Simulation summary

AK13 run on AgSc2AlO5 (No. 156) (remark: doubtful) finished: ε∞ (isotropic average) = 4.399, directionally averaged long-wavelength refractive index = 2.097
DFT (PBEsol) run on RbAuSe (No. 63), under biaxial strain of +2% in the (001) plane, other dimensions fixed finished: ε∞ (isotropic average) = 4.697, directionally averaged long-wavelength refractive index = 2.167
r2SCAN+D3(BJ) run on C5H5NSe3 (No. 2) (remark: doubtful) finished: ε∞ (isotropic average) = 4.421, directionally averaged long-wavelength refractive index = 2.103
DFT (PBEsol) run on Sc3InN4 (No. 221), under biaxial strain of +2% in the (001) plane, other dimensions fixed (remark: doubtful) finished: ε∞ (isotropic average) = 12.66, directionally averaged long-wavelength refractive index = 3.558
EV93 run on Mg2SnSiN4 (No. 121) finished: ε∞ (isotropic average) = 5.027, directionally averaged long-wavelength refractive index = 2.242
DFT (PBEsol) run on Cd2Zn2SSe3 (No. 156) (remark: doubtful) finished: ε∞ (isotropic average) = 7.331, directionally averaged long-wavelength refractive index = 2.708
DFT (PBEsol) run on CdMgSeTe (No. 160) (remark: doubtful) finished: ε∞ (isotropic average) = 6.671, directionally averaged long-wavelength refractive index = 2.583
DFT (PBEsol) run on Sr3Al2O6 (No. 167) finished: ε∞ (isotropic average) = 3.630, directionally averaged long-wavelength refractive index = 1.905, Δn (ne − no) = 0.073; vs measured: Sr3Al2O6 (phase not stated): refractive index 1.728 (at 589 nm)
DFT (PBEsol) run on K2PtI6 (No. 128) (remark: doubtful) finished: ε∞ (isotropic average) = 7.434, directionally averaged long-wavelength refractive index = 2.727
EV93 run on PtZr2S3Se3 (No. 146) finished: ε∞ (isotropic average) = 11.43, E_onset (α = 10 μm⁻¹) = 1.379 eV, optical reflectance for 589 nm light = 39.87 %, n(589 nm) = 3.727, k (589 nm) = 1.565, n(193 nm) = 1.786
AM05 run on Ba2TlSbO6 (R-3) (remark: doubtful) finished: ε∞ (isotropic average) = 6.112, directionally averaged long-wavelength refractive index = 2.472
r2SCAN+D3(BJ)-ATM run on GeSiO4 (No. 109), (001) biaxial strain, ε = +3% finished: ε∞ (isotropic average) = 3.639, directionally averaged long-wavelength refractive index = 1.908, Δn (ne − no) = 0.053
AK13 run on Cd3ZnS2Te2 (No. 156) finished: ε∞ (isotropic average) = 5.604, directionally averaged long-wavelength refractive index = 2.367
DFT (PBEsol) run on Cs3SO4H (No. 215) finished: ε∞ (isotropic average) = 2.731, directionally averaged long-wavelength refractive index = 1.653, Δn (ne − no) = 0.000
N12 run on SbGaS3 (No. 160) (remark: doubtful) finished: ε∞ (isotropic average) = 11.34, directionally averaged long-wavelength refractive index = 3.368
DFT (PBEsol) run on Pb2CdBeS4 (P3m1) (remark: doubtful) finished: ε∞ (isotropic average) = 8.427, directionally averaged long-wavelength refractive index = 2.903
HLE16 run on Ca3BiClBr2 (No. 123) finished: ε∞ (isotropic average) = 4.438, directionally averaged long-wavelength refractive index = 2.107, Δn (ne − no) = 0.035
DFT (PBEsol) run on Cs2AgBiBr6 (No. 225), (001) biaxial strain, ε = +2.4% finished: ε∞ (isotropic average) = 5.278, directionally averaged long-wavelength refractive index = 2.297, Δn (ne − no) = 0.072
HLE16 run on SrZn2O3 (No. 71) finished: ε∞ (isotropic average) = 3.549, directionally averaged long-wavelength refractive index = 1.884
DFT (PBEsol) run on NaIrS2 (No. 164) (remark: doubtful) finished: ε∞ (isotropic average) = 10.03, directionally averaged long-wavelength refractive index = 3.167
DFT (PBEsol) run on HfZrO2Se2 (No. 25), pressurized to 2 GPa (remark: doubtful) finished: ε∞ (isotropic average) = 10.48, directionally averaged long-wavelength refractive index = 3.238
DFT (PBEsol) run on Pb2CdBeTe4 (P3m1) (remark: doubtful) finished: ε∞ (isotropic average) = 11.02, directionally averaged long-wavelength refractive index = 3.320
EV93 run on Y2O2Te (No. 139) finished: ε∞ (isotropic average) = 6.967, directionally averaged long-wavelength refractive index = 2.640, Δn (ne − no) = -0.392
DFT (PBEsol) run on Ga2Al2PSb3 (No. 5) (remark: doubtful) finished: ε∞ (isotropic average) = 13.76, directionally averaged long-wavelength refractive index = 3.710